Simulation summary

rubidium neptunium oxide (Rb3NpO4) (P2/c) by r²SCAN+U → theoretical Eg (direct) 1.77 eV, theoretical band-gap energy (incl. SOC) 1.68 eV
potassium barium hydride (K4BaH6) (Cmcm) by r²SCAN → DOS effective mass md* of the conduction band 0.75 m₀, effective density of states in the conduction band at 300 K 1.6e+19 cm⁻³, CB1–CB2 separation 0.00 eV, hole mass 4.7 m₀, valence-band density-of-states effective mass 10 m₀, effective valence band density of states (300 K) 8.4e+20 cm⁻³
TiPd2Au6 (C2/m) by r²SCAN → Ti 3d electron count per atom (filled states) 2.7, occupied Ti 3d band center relative to the Fermi level -2.59 eV, Pd 4d electron count per atom (filled states) 9.4, occupied Pd 4d band center relative to the Fermi level -2.89 eV, Au 5d electron count per atom (filled states) 9.7, occupied Au 5d band center relative to the Fermi level -4.61 eV
strontium lutetium iron oxide (Sr2LuFeO6) (Fm-3m) by HSE06 → theoretical Eg (direct) 2.61 eV
GeVTe6 (C2/m) by r²SCAN+rVV10 → formation energy -0.19 eV atom⁻¹
KAlSiO4 (P31c) by r²SCAN + SOC → valence-band spin splitting 0.00 meV, conduction-band spin splitting 0.00 meV
lanthanum bismuth ruthenium oxide (LaBiRu2O7) (Imma) by HSE06 → theoretical band gap Eg 0.79 eV
monoclinic Mo9O26 (P2/c) by HSE06 → theoretical Eg (direct) 0.53 eV
Sr6BiSe4 (Cmcm) by r²SCAN+rVV10 → theoretical band gap Eg 0.00 eV
Ni(IO3)2 (P2_1) by HSE06 → theoretical Eg (direct) 4.44 eV, theoretical band-gap energy (incl. SOC) 4.28 eV
Ce-Au-In compound CeAu2In4 (Pnma) by r²SCAN → density of states at the Fermi level with spin-orbit coupling 0.35 per eV per atom
Pd3Cu (I4/mmm) by r²SCAN → L* 85, a* value 2, yellowness (b*) 3, C* 3